Computed values

r²SCAN predicts that an In atom (bonded to 5 O at 2.03 to 2.22 Å) in amorphous In-Ga-Zn oxide (In:Ga:Zn = 4:2:3) (defect-free, quenched sample 5) (remark: such values missed their lab check, which had only other elements; a learned potential made the glass) has an indium-115 quadrupolar coupling C_Q of 302 MHz and a quadrupole asymmetry parameter η of 0.81.
r²SCAN ΔSCF gives a Zn atom (neighbours O at 1.92, 1.96 and 1.98 Å; H at 1.62 Å; nearest metal Zn at 2.74 Å; 1.62 Å from the defect) at interstitial H (charge -1; as H on metal; nearest metals Zn at 1.6 Å, Zn at 1.7 Å, Ga at 3.7 Å, In at 3.8 Å and Zn at 3.9 Å) in amorphous InGaZnO4 of low density (4.75 g/cm³) (remark: not checked against measurements; a learned potential made the glass; usually not the lowest form at this charge; includes a lasting rearrangement of the glass; without the cell's charged background, about 0.2 eV higher per unit of positive charge) a Zn 2p core-level binding energy shift relative to the Zn average in the defect-free film of -0.24 eV.
PBE0-D3(BJ)/SMD//B3LYP-D4 gives the aqueous cleavage of the Si-F bond of Si(OSiH3)2(OH)-F (a cluster model of fluorinated SiO2) by water (associative reaction in pure water with 3 more waters included explicitly) (remark: this method missed its lab check) a Gibbs free energy of activation ΔG‡ at 25 °C for the greatest climb from the reactants or any previously reached minimum of 63.3 kJ/mol and a log10 of the per-bond transition state theory rate in s⁻¹ at 25 °C in pure H2O of 1.7.
ωB97M-V/SMD//B3LYP-D4 with no outer waters gives aqueous [Ni(C2F3O2)(H2O)5]⁺ (octahedral, triplet, ligand bound by 1 carboxyl O; ligand, in any protonation state: trifluoroacetate) an IAO charge on Ni of 1.40 e, an intrinsic atomic orbital charge on the trifluoroacetate ligand of -0.80 e, an average IAO charge per water ligand of 0.08 e, a partial charge on the most positive H atom from intrinsic atomic orbital analysis of 0.435 e and a spin population on Ni of 1.78.
r²SCAN+rVV10//rev-vdW-DF2 gives the reaction MoH2Cp2(g) + 20/3 O3(g) → Mo(s) + 10 CO2(g) + 6 H2(g) (remark: this method missed its lab check, putting depositions too far uphill) a reaction energy without zero-point or thermal corrections of -51.64 eV, a Gibbs free energy of reaction at 200 °C and 1 bar partial pressure of each gas of -57.23 eV, a Gibbs free energy of reaction at 300 °C and 1 bar partial pressure of each gas of -58.28 eV and a Gibbs free energy of reaction at 400 °C and 1 bar partial pressure of each gas of -59.33 eV.
rev-vdW-DF2 with spin-orbit coupling gives a parallel bilayer of MoSe2 in AbA BcB stacking (sites lettered from the bottom, anions in capitals, doped by two symmetric gates, carriers at 300 K, atoms held fixed) (remark: not checked against measurements) a layer-resolved carrier fraction (layer 1 from the bottom, n_e = 0.3×10¹³ cm⁻²) of 0.58, a layer-resolved carrier fraction (layer 2 from the bottom, n_e = 0.3×10¹³ cm⁻²) of 0.42, a layer-resolved carrier fraction (layer 1 from the bottom, n_e = 1×10¹³ cm⁻²) of 0.58, a layer-resolved carrier fraction (layer 2 from the bottom, n_e = 1×10¹³ cm⁻²) of 0.42, a layer-resolved carrier fraction (layer 1 from the bottom, n_e = 3×10¹³ cm⁻²) of 0.56 and a layer-resolved carrier fraction (layer 2 from the bottom, n_e = 3×10¹³ cm⁻²) of 0.44.
transition-state theory on r²SCAN+rVV10 gives benzaldehyde adsorbed on bare ruthenium(0001) (A = 1.01 nm², P = 10 Pa) a log10(θ) at adsorption-desorption equilibrium for the intact molecule, 250 °C, reactions ignored of 0.0.
ωB97M-V//ωB97X-D3(BJ) gives the gas-phase EI fragmentation pathway GaH(OH)2 + e⁻ → Ga(OH)2 + H⁺ + 2e⁻ (remark: not checked against measurements) a 0 K thermochemical limit for the reaction of 16.82 eV.
r²SCAN predicts that a dangling bond of Si3≡Si• type near the Si(001)/Al2O3 interface (0.9 Å into the Si from interface 1, the upper (001) face of Si against Al2O3, total charge 0, reaction: Si• + H2 → Si-H + H) (remark: one path at one site in one model; the bonds that change differ from those named; the released atom ends up bonded, not free; only H's modes are counted; the same calculation in HSE06 missed its lab check) has a zero-point vibrational energy (ZPVE) correction to the forward barrier height, with H of -0.112 eV, a zero-point energy contribution to the forward reaction barrier for deuterium of -0.079 eV, a zero-point energy correction to the reverse barrier for hydrogen of -0.162 eV, a zero-point shift of the backward barrier, ²H of -0.114 eV, a reaction ZPE change, products minus reactants, with ¹H of 0.050 eV and a zero-point energy correction to the reaction energy, with deuterium of 0.035 eV.
r²SCAN-D4//ωB97X-D3(BJ) predicts that the gas-phase reaction Hf(CH3O)3Cp + Si(OH)(CH3)(OSiH3)2 → Hf(OSi(CH3)(OSiH3)2)(CH3O)3 + CpH (second reactant: a molecular model of a silanol beside a methyl; surface modeled: a low-k organosilicate) (remark: not checked against measurements) has a Δ_rH(298 K) of -22.2 kJ/mol.
r²SCAN-D4//ωB97X-D3(BJ) gives the reaction Nb(NH2)5(g) + e⁻ → Nb(NH2)4(g) + NH2⁻(g) (remark: not checked against measurements) a 0 K thermochemical limit for the reaction of 2.25 eV.
transition-state theory with Eckart tunneling on CCSD(T)//ωB97X-D3(BJ) predicts that the gas-phase insertion reaction of SiF2 with SiHCl3 giving SiHF2SiCl3 (remark: the same calculation in ωB97M-V missed its lab check on rates; may be far slower at low pressure) has a log₁₀ of the second-order rate constant (cm³ molecule⁻¹ s⁻¹) in the infinite-pressure limit at 100 °C of -32.0, a log₁₀ of the second-order rate constant (cm³ molecule⁻¹ s⁻¹) in the infinite-pressure limit at 200 °C of -28.3, a log₁₀ of the second-order rate constant (cm³ molecule⁻¹ s⁻¹) in the infinite-pressure limit at 300 °C of -25.8 and a log₁₀ of the second-order rate constant (cm³ molecule⁻¹ s⁻¹) in the infinite-pressure limit at 400 °C of -24.1.
detailed balance with unit sticking on optB88-vdW//rev-vdW-DF2 gives adsorbed CH3C(CH2)CH3 on silicon-terminated MoSi2(10-11) (hexagonal polymorph) (remark: the same calculation in rev-vdW-DF2 missed its lab check on binding energies) a base-10 logarithm of the desorption rate constant in s⁻¹ at 200 °C of 4.7, a base-10 logarithm of the desorption rate constant in s⁻¹ at 300 °C of 7.0 and a base-10 logarithm of the desorption rate constant in s⁻¹ at 400 °C of 8.6.
LAK on r²SCAN geometries gives an In atom (bonded to 6 O at 2.06 to 2.33 Å) (the higher in coupling of 2 such) in amorphous multicomponent oxide with In, Ga and Zn cations in a mole ratio of 4:1:1 (pristine, quenched model 4) (remark: such values missed their lab check, which had only other elements; a learned potential made the glass) an indium-115 quadrupolar coupling C_Q of 107 MHz.
r²SCAN predicts that a Zn atom (bonded to 4 O; 2.15 Å from the defect) at an O vacancy holding one H (charge -1; as H on metal; the missing O was bonded to 1 Ga and 2 Zn; nearest metals Zn at 1.6 Å, Ga at 1.6 Å, Zn at 2.2 Å, Zn at 2.6 Å and In at 3.3 Å) in amorphous multicomponent oxide with In, Ga and Zn cations in a mole ratio of 2:1:1 (remark: such values missed their lab check; a learned potential made the glass; the structure isn't a minimum in HSE06; it may ionize in a larger cell; metals trap two of the electrons, and in HSE06 such forms are almost never as stable as charge +1) has a C_Q (e²qQ/h) of ⁶⁷Zn of -27.5 MHz and a quadrupole asymmetry parameter η of 0.46.
PBEsol on HSE06 geometries gives an Al monovacancy (V_{Al}) in theta-alumina (charge -1, spin 1, on the Al site with 4 O at a mean 1.77 Å, about C2h symmetry, nucleus: Al with 6 O at 1.89 to 1.96 Å, part of the defect, 3.61 Å from the atom with the most spin) a ²⁷Al nuclear quadrupole coupling constant (NQCC) of 6.21 MHz and a ∫(ρ↑ − ρ↓) dV over the atom's Voronoi cell of -0.001 electrons.